Calculated properties

According to DFT-HSE06, orthorhombic CaPdAl [No. 57] (after r2SCAN structural relaxation, unit cell with c < a < b) has a product ρλ of resistivity and mean free path (constant mean free path, along a) of 41.2 ×10⁻¹⁶ Ω m², a product ρλ of resistivity and mean free path (constant mean free path, along b) of 14.5 ×10⁻¹⁶ Ω m², a product ρλ of resistivity and mean free path (constant mean free path, along c) of 21.3 ×10⁻¹⁶ Ω m² and a product ρλ of resistivity and mean free path (constant mean free path, from the conductivity's mean over directions) of 21.4 ×10⁻¹⁶ Ω m².
At the DFT-HSE06 level, full-Heusler ScNi2In (remark: not checked against measurements; this method has a lower state, which isn't used) shows a product ρλ of resistivity and mean free path (constant mean free path) of 9.06 ×10⁻¹⁶ Ω m².
According to r2SCAN + spin-orbit coupling, C15 CaPd2 (crystal structure from r2SCAN) has a product ρλ of resistivity and mean free path (constant mean free path) of 16.1 ×10⁻¹⁶ Ω m².
At the r2SCAN + spin-orbit coupling level, tetragonal Li4RhH5 [No. 139] (crystal structure from r2SCAN) shows a product ρλ of resistivity and mean free path (constant mean free path, along a) of 19.6 ×10⁻¹⁶ Ω m², a product ρλ of resistivity and mean free path (constant mean free path, along c) of 15.8 ×10⁻¹⁶ Ω m² and a product ρλ of resistivity and mean free path (constant mean free path, from the conductivity's mean over directions) of 18.1 ×10⁻¹⁶ Ω m².